{"compound": "C16H17NO3S2", "space_group": "P-1, #2", "method": "r2SCAN+rVV10", "cell volume per atom [Å³/atom]": 9.5}
{"compound": "BaSrSb2", "space_group": "Cm", "method": "r2SCAN+rVV10", "cell volume per atom [Å³/atom]": 37.2}
{"compound": "Y3HfPd12", "space_group": "P4/mmm, #123", "method": "DFT-r2SCAN", "cell volume per atom [Å³/atom]": 16.8}
{"compound": "RbAgCu2Cl4", "space_group": "I222, #23", "method": "r2SCAN+rVV10", "cell volume per atom [Å³/atom]": 24.9}